Computed values

Calculations on Au on Si's site in alpha-quartz SiO2 (P3221) (charge +1, spin 1, about C1 symmetry, nucleus: O with 2 Si at 1.60 to 1.63 Å, 4.17 Å from the atom with the most spin) with HSE yield a ¹⁷O A-tensor eigenvalue of smallest magnitude of 3.98 MHz, a principal component of A(¹⁷O) with the second-largest magnitude of 4.16 MHz, a ¹⁷O A-tensor eigenvalue of largest magnitude of -9.27 MHz and a core-polarisation term of the isotropic ¹⁷O HFCC of 3.70 MHz.